* Hf$_2$Se$_4$Te$_2$V [C2/m, monoclinic]: PBEsol+DMFT largest screened d-shell local moment in the paramagnetic phase 1.789 Bohr magnetons, largest unscreened (instantaneous) d-shell local moment 2.336 Bohr magnetons, quasiparticle mass enhancement 1/Z 2.669
* ordered RuSi$_{0.5}$Ge$_{0.5}$ [P2$_1$, monoclinic]: PBEsol+DMFT largest screened d-shell local moment in the paramagnetic phase 0.048 Bohr magnetons, largest unscreened (instantaneous) d-shell local moment 1.447 Bohr magnetons
* NbSeS [R-3m]: PBEsol+DMFT largest screened d-shell local moment in the paramagnetic phase 0.163 Bohr magnetons, largest unscreened (instantaneous) d-shell local moment 1.708 Bohr magnetons, quasiparticle mass enhancement 1/Z 1.112
* Fe9Al2Zn [P-3m1]: PBEsol+DMFT largest screened d-shell local moment in the paramagnetic phase 1.624 Bohr magnetons, largest unscreened (instantaneous) d-shell local moment 2.238 Bohr magnetons, quasiparticle mass enhancement 1/Z 4.031
* Rh5Co7 [P3m1]: PBEsol+DMFT largest screened d-shell local moment in the paramagnetic phase 0.933 Bohr magnetons, largest unscreened (instantaneous) d-shell local moment 1.710 Bohr magnetons, quasiparticle mass enhancement 1/Z 2.178
* Al$_5$Co$_2$Ta [I4/mmm, tetragonal]: PBEsol+DMFT largest screened d-shell local moment in the paramagnetic phase 0.088 Bohr magnetons, largest unscreened (instantaneous) d-shell local moment 1.302 Bohr magnetons, quasiparticle mass enhancement 1/Z 1.286
* Al$_{11}$Cr$_4$ [P$\bar{1}$, triclinic]: PBEsol+DMFT largest screened d-shell local moment in the paramagnetic phase 1.568 Bohr magnetons, largest unscreened (instantaneous) d-shell local moment 2.485 Bohr magnetons, quasiparticle mass enhancement 1/Z 2.397
* V5Ge3 [P63/mcm], -3% biaxial strain in the (0001) plane: PBEsol+DMFT largest screened d-shell local moment in the paramagnetic phase 0.487 Bohr magnetons, largest unscreened (instantaneous) d-shell local moment 1.980 Bohr magnetons, quasiparticle mass enhancement 1/Z 1.461
* HfNbPtS$_6$ [P3m1, trigonal], under uniaxial strain of -1% in the [11$\bar{2}$0] direction: PBEsol+DMFT largest screened d-shell local moment in the paramagnetic phase 0.219 Bohr magnetons, largest unscreened (instantaneous) d-shell local moment 1.682 Bohr magnetons, quasiparticle mass enhancement 1/Z 1.157
* L12 Fe$_3$Ge, +3% biaxial strain in (001), no Poisson relaxation: PBEsol+DMFT largest screened d-shell local moment in the paramagnetic phase 2.074 Bohr magnetons, largest unscreened (instantaneous) d-shell local moment 2.478 Bohr magnetons
* Ti3Pt3Si2Ge [P-6]: PBEsol+DMFT largest screened d-shell local moment in the paramagnetic phase 0.178 Bohr magnetons, largest unscreened (instantaneous) d-shell local moment 1.639 Bohr magnetons, quasiparticle mass enhancement 1/Z 1.172
* Cu$_5$Ni$_7$ [P3m1, trigonal]: PBEsol+DMFT largest screened d-shell local moment in the paramagnetic phase 0.326 Bohr magnetons, largest unscreened (instantaneous) d-shell local moment 1.036 Bohr magnetons, quasiparticle mass enhancement 1/Z 2.177
* BRh$_3$Ta [Pm$\bar{3}$m, cubic]: PBEsol+DMFT largest screened d-shell local moment in the paramagnetic phase 0.075 Bohr magnetons, largest unscreened (instantaneous) d-shell local moment 1.235 Bohr magnetons, quasiparticle mass enhancement 1/Z 1.058
* V2W4C3N3 [P3m1]: PBEsol+DMFT largest screened d-shell local moment in the paramagnetic phase 0.142 Bohr magnetons, largest unscreened (instantaneous) d-shell local moment 1.757 Bohr magnetons, quasiparticle mass enhancement 1/Z 1.100
* Mn$_3$Sn [Fm$\bar{3}$m, cubic], under uniaxial strain of -4.5% in the [001] direction: PBEsol+DMFT (remark: not the ground state) largest screened d-shell local moment in the paramagnetic phase 2.832 Bohr magnetons, largest unscreened (instantaneous) d-shell local moment 3.151 Bohr magnetons
* Fe$_3$In$_4$ [C2/m, monoclinic]: PBEsol+DMFT largest screened d-shell local moment in the paramagnetic phase 1.777 Bohr magnetons, largest unscreened (instantaneous) d-shell local moment 2.271 Bohr magnetons
* RhNi6Au [P4/mmm]: PBEsol+DMFT largest screened d-shell local moment in the paramagnetic phase 0.346 Bohr magnetons, largest unscreened (instantaneous) d-shell local moment 1.228 Bohr magnetons, quasiparticle mass enhancement 1/Z 2.024
* FeNiPd [C2/m, monoclinic]: PBEsol+DMFT largest screened d-shell local moment in the paramagnetic phase 2.667 Bohr magnetons, largest unscreened (instantaneous) d-shell local moment 2.848 Bohr magnetons
* CoGeIrSc [F$\bar{4}$3m, cubic], pressurized to 20 GPa: PBEsol+DMFT largest screened d-shell local moment in the paramagnetic phase 0.666 Bohr magnetons, largest unscreened (instantaneous) d-shell local moment 1.469 Bohr magnetons, quasiparticle mass enhancement 1/Z 2.113
* Hf3Nb3Pt2 [Pmm2], -1.5% uniaxial strain along [010]: PBEsol+DMFT largest screened d-shell local moment in the paramagnetic phase 0.133 Bohr magnetons, largest unscreened (instantaneous) d-shell local moment 1.748 Bohr magnetons, quasiparticle mass enhancement 1/Z 1.068
* V5Ru4Co [P4/mmm], -2.25% biaxial strain in the (001) plane: PBEsol+DMFT largest screened d-shell local moment in the paramagnetic phase 0.957 Bohr magnetons, largest unscreened (instantaneous) d-shell local moment 1.920 Bohr magnetons
* Hf$_4$MoN$_6$Nb [Amm2, orthorhombic]: PBEsol+DMFT largest screened d-shell local moment in the paramagnetic phase 0.141 Bohr magnetons, largest unscreened (instantaneous) d-shell local moment 1.614 Bohr magnetons, quasiparticle mass enhancement 1/Z 1.077
* Cs$_2$H$_6$MnNa [P$\bar{3}$m1, trigonal], +3% biaxial strain in (0001), no Poisson relaxation: PBEsol+DMFT largest screened d-shell local moment in the paramagnetic phase 2.250 Bohr magnetons, largest unscreened (instantaneous) d-shell local moment 2.527 Bohr magnetons
* V2MoO6 [P-31m]: PBEsol+DMFT largest screened d-shell local moment in the paramagnetic phase 1.429 Bohr magnetons, largest unscreened (instantaneous) d-shell local moment 1.980 Bohr magnetons, quasiparticle mass enhancement 1/Z 3.458